Simulation summary

crystal; symmetry; method; remark; alloy formation enthalpy from the P4/mmm parent compounds Mg3Zn2Sn and Cd3Zn2Sn [meV/atom]
Mg3Cd3Zn4Sn2; I4/mmm, tetragonal; r2SCAN+rVV10; doubtful: the cell and its end members may not have kept one structure; -7.914